Simulation summary

| Crystal | Symmetry | System | Theory | Remark | B0 [GPa] |
|---|---|---|---|---|---|
| Nb2Co2SiGe | P21/m | 2/2 superlattice | MACE-MPA-0 (machine-learned potential) | - | 228 |
| BaSrCaIn2Sb4 | P21/m | 2 + 2 superlattice | MACE-MPA-0 (machine-learned potential) | - | 28 |
| MnCoFe2Al8 | P4/mmm | 1 + 1 superlattice | PET-OMat-S (machine-learned potential) | - | 136 |
| Fr2ZnCdAs2 | P-6m2 | 2/2 superlattice | DFT-PBEsol | - | 30 |
| ThSi2-type USi2 | - | - | PET-OMat-S (machine-learned potential) | - | 123 |
| RbKCu2C4 | P-4m2 | 1 + 1 superlattice | PET-OMat-S (machine-learned potential) | - | 34 |
| CrFeGe2 | Fm-3m | - | MACE-MPA-0 (machine-learned potential) | - | 79 |
| Ti4Cu3Ni3 | Cmmm | 1/1 superlattice | EAM (force field) | doubtful: it relaxed to a cell whose proportions differ from the given one's by over 8% | 119 |
| FeNi5 | Cmmm | - | EAM (force field) | - | 167 |
| Ir2SnGe | P-6m2 | 1/1 superlattice | SOGGA | - | 194 |
| Na2SrCaSb2 | P-4m2 | 1/1 superlattice | DFT-PBEsol | - | 28 |
| NbAu4Ag | P4/mmm | - | PET-MAD-S 1.6 (machine-learned potential) | - | 127 |
| NiSiGe | P4/nmm | 1/1 superlattice | hybrid DFT (HSE06) | - | 142 |
| Ti2CoAl2 | I4mm | - | EAM (force field) | - | 90 |
| SrMg3Ag2 | P6/mmm | - | PET-OMat-S (machine-learned potential) | - | 39 |
| Sc2Ir4SnGe | P4/mmm | 1/1 superlattice | DFT-PBEsol | - | 211 |
| ScCoC2 | Amm2 | - | hybrid DFT (HSE06) | - | 195 |
| Co4Si | I4/m | - | PET-OMat-S (machine-learned potential) | - | 183 |
| CaCuAuSn2 | P2/m | 1/1 superlattice | DFT-PBEsol | - | 70 |
| Ni2GaSiGe2 | P1 | - | PET-OMat-S (machine-learned potential) | - | 124 |
| NiPtZn6 | P4/mmm | 1/1 superlattice | PET-OMat-S (machine-learned potential) | - | 119 |
| SrCaMgGa7 | P-4m2 | 2/2 superlattice | PET-OMat-S (machine-learned potential) | - | 46 |
| CsKAu2Cl8 | C2 | 1 + 1 superlattice | PET-OMAD-S+D3(BJ) (machine-learned potential) | - | 15 |
| TaIr2Co | Ama2 | - | PET-OMat-S (machine-learned potential) | - | 275 |
| Ir3SiGe | P2/c | 2/2 superlattice | PET-OMat-S (machine-learned potential) | - | 218 |
| Co2Cu2NiAg | Amm2 | 1/1 superlattice | PET-OMat-S (machine-learned potential) | - | 149 |
| HfZrCoNi | Amm2 | - | SevenNet-0 (machine-learned potential) | - | 136 |
| ZrWSe4 | R3m | 2 + 2 superlattice | r2SCAN+rVV10 | - | 44 |
| HfNbSeSTe2 | P3m1 | 2 + 2 superlattice | r2SCAN+rVV10 | - | 33 |
| K6OSeS | P3m1 | 1 + 1 superlattice | DFT-PBEsol | - | 21 |
| LaAuInGa2 | Imm2 | - | MACE-MPA-0 (machine-learned potential) | - | 71 |
| Hf2Zr2C3S | Cmmm | 1/1 superlattice | SevenNet-0 (machine-learned potential) | - | 233 |